{"compound": "cubic Ir", "space_group": "Fm-3m, cubic", "system": "carbon at an interstitial site (C_i), most stable site, C next to 6 Ir", "method": "DFT (r2SCAN)", "shortest C-Ir distance [Å]": 2.03, "distance of C from the nearest ideal Ir site [Å]": 1.93}